Compound	Symmetry	Method	Calculated E_gap [eV]
CsRb3Mg2Sn2	Pm	r²SCAN	0.44
Bi₁₁O₁₆(PO₄)	P1, no. 1	HSE06	2.26
Li₆O(AsO₄)I	F4̄3m, no. 216	r²SCAN	4.40
FrBrCl	I4/mmm, no. 139	HSE06	3.29
LiPuN2	I41/amd	HSE06	0.26
Ag6ReBr12	R-3	r2SCAN+rVV10	0.00
CsAuBr₂Cl	I4/mmm, no. 139	r2SCAN+rVV10	0.43
K2IrH7	C2/c	HSE06	5.18